Within HSE06, a substitutional Sn impurity at the Al site (6-fold site) in Al₂CaSiO₆ in #9 (1/8 substitution) is found to have a substitution energy E_sub of 6.05 eV.

SnMg₂Ge₂O₈ in #12 was studied in PBEsol, where its harmonic mean of the directional hole effective masses equals 2.859 m0.

Au substituting for Ni in Ta3Ni in Pm-3n (1 in 8) was studied in HSE06, where its substitution energy E_sub equals 0.06 eV.

Within HSE06, a substitutional Sn impurity at the Ge site in Sr₃GeN₃ in #148 (1/6 substitution) is found to have a theoretical HOMO-LUMO gap of 0.861 eV.

Within r2SCAN, the (001) face of ZnNiAs in #129 (5.5 Å slab) is found to have an electronic density of states near the Fermi level (within about 0.2 eV) of 0.837 states/eV per atom.

Within r²SCAN+D3(BJ), zirconium disulfide (ZrS₂) in #166 is found to have a harmonic mean of the directional hole effective masses of 0.827 m0.

The (110) surface of PtO2 in Pa-3 (10.4 Å film) was studied in r2SCAN, where its electron affinity equals 6.20 eV.

Within HISS, a substitutional Se impurity at the Cl site in a sheet of ZrBrCl (doped with 25% selenium) (remark: doubtful) is found to have an electron affinity of 4.29 eV.